First-principles data

Si migration along O-Si⁴⁺-O at the Si(111)/SiO2 interface under -5.0% strain (model A, around site 4, Si-O-Si angles 124° and 127°) | PET-MAD (a learned potential) | formation energy referenced to the atom in crystalline Si 4.39 eV | energy difference for the hop (final minus initial) 0.306 eV
Ge hopping along Ge(for Si³⁺)-O-Si⁴⁺ at a Si(110)/SiO2 interface, model A (across 7: Si-O-Si 134°) at -0.1% strain | PET-MAD (a learned potential) | formation energy referenced to the atom in crystalline Si 2.00 eV | energy difference for the hop (final minus initial) 1.49 eV